First-principles data

Compound  System  Theory  Remark  Result
gas-phase dissociative ionization e⁻ + BH(NMe2) → BH⁺ + NMe2 + 2 e⁻  -  CCSD(T)//ωB97X-D3(BJ)  not checked against measurements  0 K thermochemical threshold energy 14.33 eV
amorphous SiO₂ with 4.1 OH/nm²  reaction [C2H3O2]* + Ru(EtCp)(dmpd) → dmpd* + [C2H3O2]Ru(EtCp)* (Ru(EtCp)(dmpd) = (2,4-dimethylpentadienyl)(ethylcyclopentadienyl)ruthenium) at a full inhibitor layer of acetic acid (bound by AcOH + OH* → C2H3O2* + H2O; 3.4 per nm²), 1.45 nm² cell, gas at 10 Pa  transition-state theory on r2SCAN+rVV10  not checked against measurements; a higher saddle may lie on the way; crowded by its periodic images; from a constrained structure, not a true saddle; one patch of a glass that a learned potential made; the slab has a lower form; with estimated vibrations  log10 of the frequency factor for reaction of the adsorbed molecule in s⁻¹ at 250 °C 13.4; log10[k(250 °C)/s⁻¹] for the adsorbed precursor state reacting -15.2
amorphous Ta2O5 with 4.7 OH per nm²  HfCl4 adsorbed, 1.27 nm² cell  optB88-vdW//r2SCAN+rVV10  not checked against measurements; one patch of a glass that a learned potential made; the slab has a lower form  adsorption energy for molecular (undissociated) adsorption, negative if favourable -2.10 eV
scission of surface-bound CH₂C into surface-bound CH₂ and a carbon adatom on the Al/Ni termination of NiAl(110)  -  optB88-vdW//rev-vdW-DF2  not checked against measurements  ΔE_rxn (species adsorbed separately) 0.83 eV
a-Si₃N₄ with an areal density of 4.3 per nm² for NH₂ and 4.3 per nm² for NH  reaction N-[C4H8O]* + Hf(OtBu)4 → N-Hf(OtBu)3* + [C4H8O]OtBu* (Hf(OtBu)4 = tetrakis(tert-butoxo)hafnium) at a full inhibitor layer of butanal (bound by butanal → C4H8O*; 0.9 per nm²), 1.16 nm² cell  ωB97M-V//r2SCAN+rVV10  not checked against measurements; its edge-sharing tetrahedra may be unusually reactive; one patch of a glass that a learned potential made; the slab has a lower form  reaction energy from the separated reactants to the adsorbed products -0.22 eV
hydrogen interstitial (H_i) in amorphous In-Ga oxide with In:Ga = 3:1  180-atom sample no. 5  r2SCAN  a learned potential made the glass; the activation energy is too high, to judge by measurements  long-range migration barrier from the lowest-energy site, charge state +1 1.67 eV
the reaction Ti(C2H5)CpCl2* → Ti(C2H4)CpCl2* + H* on Al-terminated Al3Ti(110)  -  r2SCAN+rVV10//rev-vdW-DF2  the same calculation in rev-vdW-DF2 missed its lab check; a bond is so stretched that an adsorbate may be little more than its pieces; may include the slab's own magnetism; the barrier may be too low, as DFT didn't follow the whole path; the barrier may be far too high, as the path may not begin at the reactant's lowest pose  activation energy (Ea) relative to the adsorbed reactant state 0.91 eV
sapphire (Al₂O₃)  Mn dopant on an Al site, in its lowest form at each charge  r2SCAN  the supercell may bias an open shell's anisotropy; not checked against measurements  lowest of the three principal elastic dipole components, charge +1, Fermi level pinned to the VBM (positive = lattice dilation) -0.5 eV; median eigenvalue of Pij for q = +1 and EF = Ev (positive = lattice expansion) -0.5 eV; most positive principal value of the elastic dipole tensor for charge state +1, Fermi level pinned at the VBM (positive for an expansive defect) 7.7 eV